Within r2SCAN+DMFT at 600 K with a fixed double counting, Fe3Si (triiron silicide) (space group Fm-3m) (double counting: fixed, kelvin: 600) is found to have a relative DMFT spectral weight of the magnetic ions at the poorer gap edge (taken as 0 for no gap or a gap set by a wide band) of 0.00 %.